Simulation summary

orthorhombic Ni2FeMnB4 [Pmm2, #25], pair: Fe Ni by PET-OMATPES scaled to r²SCAN, in a cluster expansion on structures that the potential relaxed and DFT didn't (remark: or higher) -> temperature at which the structure becomes fully disordered in a machine-learning potential's cluster expansion, rescaled to DFT 4000 K